r²SCAN run on In3CrNi2O6 in C2/m finished: mean distance from Cr to its 6 nearest neighbours = 1.963 Å, mean distance from Ni to its 6 nearest neighbours = 1.996 Å